At the r²SCAN+rVV10 level, monoclinic Pb<sub>2</sub>O<sub>3</sub> (P2<sub>1</sub>/c) shows a shear modulus of 39 GPa and a Young's modulus of 101 GPa. At the PBE level, orthorhombic Li<sub>5</sub>AlGe<sub>2</sub> (Pmmn) shows a magnetic moment of 0.00 μB per atom. At the r2SCAN level, Ti4Fe3Pd (Im-3m) shows a formation energy of -0.26 eV per atom. At the r²SCAN+rVV10 level, tetragonal MnTl<sub>2</sub>SnPo<sub>4</sub> (I-42m) shows a formation energy of -0.24 eV per atom. According to r2SCAN, GdNiIr4 (Cmmm) has a formation energy of -0.37 eV per atom. According to r2SCAN, orthorhombic NaCuMnS<sub>2</sub> (Fdd2) has a formation energy of -0.91 eV per atom. At the r2SCAN level, WO2 (Pmn21) shows a shear modulus of 119 GPa and a Young's modulus of 299 GPa. According to HSE06, rhombohedral ordered GeTe<sub>0.5</sub>Se<sub>0.5</sub> (R3m) has a calculated band gap of 0.76 eV. At the r2SCAN level, triclinic Li<sub>5</sub>Be<sub>2</sub>N<sub>3</sub> (P-1) shows a volume of 9.0 Å³ per atom. At the an independent-particle absorption spectrum (r²SCAN, shifted to HSE06's gap) level, ThTiO4 (I41/amd) (gap: HSE06, wavelength: 589, thickness: 500) shows a calculated height of the onset of absorption above the band gap of 0.36 eV, a refractive index at 589 nm of 2.02 and a birefringence at 589 nm of 0.159. At the r²SCAN+rVV10 level, orthorhombic CuIn<sub>2</sub>Br<sub>3</sub> (Cmcm) shows a formation energy of -0.57 eV per atom. At the r2SCAN level, CuPtO2 (Pmna) shows a largest atomic moment of 0.58 μB, a magnetisation of 0.00 T and a lead of parallel spins over the best other order of -32.9 meV per magnetic atom.